| formula | symmetry | case | functional | result |
|---|---|---|---|---|
| AlAu₂BaGa | I4̄m2, No. 119 | (100) slab, slab thickness = 8.9 Å | HSE06 hybrid DFT | calculated band gap Eg 0.00 eV |
| ordered ZnS₀.₂₅Se₀.₅Te₀.₂₅ | Amm2, No. 38 | - | r2SCAN+D3(BJ)-ATM+SOC | calculated largest spacing between adjacent energy levels near the Fermi level 0.990 eV; calculated occupied-unoccupied gap 0.990 eV |